1. 2H-NbSe2 in P63/mmc, Sc substituting for Nb, 12.5% Sc: v2-sregTM (remark: doubtful: the cells may differ in a second way, such as a distortion that only some of them made, so their differences needn't come from the stated change) DOS within ~0.4 eV of E_F 0.575 states/eV per atom
2. tetragonal Cs₂HgF₅ in P4/mmm, no. 123, aluminum atom occupying a mercury lattice site, substituted fraction x = 1/4: optB88-vdW DOS within ~0.4 eV of E_F 0.357 states/eV per atom
3. hexagonal MnAuCu₆ in P6̄m2, no. 187: BEEF-vdW (remark: not the ground state) DOS within ~0.4 eV of E_F 0.446 states/eV per atom, spin polarisation in the vicinity of the Fermi level -28.28 %, largest local spin magnetic moment μ_spin 3.774 μ_B
4. tetragonal Mn₂Fe₃Pd₃Ni₂ in P4mm, no. 99: r2SCAN meta-GGA (remark: not the ground state) DOS within ~0.4 eV of E_F 0.627 states/eV per atom, spin polarisation in the vicinity of the Fermi level -58.24 %, largest local spin magnetic moment μ_spin 3.977 μ_B
5. trigonal Ag₂Ti₂HfS₆ in P3̄1m, no. 162, magnesium atom occupying a titanium lattice site, Mg doping level: 25%: vdW-DF-cx DOS within ~0.4 eV of E_F 0.429 states/eV per atom
6. tetragonal Sr₂ZnGa₄Al₃ in P4̄m2, no. 115, neutral gallium-site vacancy (site 1 of 3), 30-atom host supercell: r2SCAN+SOC DOS within ~0.4 eV of E_F 0.273 states/eV per atom
7. rhombohedral Y₂InN in R3̄m, no. 166, phosphorus atom occupying a nitrogen lattice site, substituted fraction x = 1/7: optB86b-vdW DOS within ~0.4 eV of E_F 0.552 states/eV per atom
8. Ba5Al5Si in P-6m2, La substituting for Ba (5-fold site), 1 in 15: r2SCAN meta-GGA DOS within ~0.4 eV of E_F 0.377 states/eV per atom
9. trigonal tantalum diboride in P3̄m1, no. 164, rhodium atom occupying a tantalum lattice site, substituted fraction x = 1/18: optB88-vdW DOS within ~0.4 eV of E_F 0.272 states/eV per atom
10. orthorhombic La₂GaAl₅ in Amm2, no. 38: HSE06 hybrid DFT DOS within ~0.4 eV of E_F 0.281 states/eV per atom
11. rhombohedral Ca₃Ni₇Ge₂ in R3̄m, no. 166: r2SCAN meta-GGA DOS within ~0.4 eV of E_F 0.568 states/eV per atom, polycrystalline shear modulus in the Voigt-Reuss-Hill approximation 52.77 GPa, aggregate Young's modulus Y (VRH) 135.6 GPa, stiffness matrix element C11 166.4 GPa, stiffness matrix element C12 60.40 GPa, stiffness matrix element C13 72.12 GPa
12. orthorhombic Pt₃Pd₁₃ in Amm2, no. 38, neutral palladium-site vacancy (site 7 of 7), 32-atom host supercell: SOGGA11 DOS within ~0.4 eV of E_F 1.651 states/eV per atom
13. Mg3Ru in I4/mmm: r2SCAN meta-GGA DOS within ~0.4 eV of E_F 0.541 states/eV per atom
14. tetragonal YPtAu₂ in I4̄m2, no. 119, neutral platinum antisite on the gold site (site 1 of 2), 36-atom host supercell: r2SCAN meta-GGA DOS within ~0.4 eV of E_F 0.311 states/eV per atom
15. 6R-TaS2 in R3m: HSE12s DOS within ~0.4 eV of E_F 0.442 states/eV per atom
16. orthorhombic Mn₄FePt₃ in Pmmm, no. 47: vdW-DF2 DOS within ~0.4 eV of E_F 0.959 states/eV per atom, spin polarisation in the vicinity of the Fermi level 15.96 %, largest local spin magnetic moment μ_spin 3.498 μ_B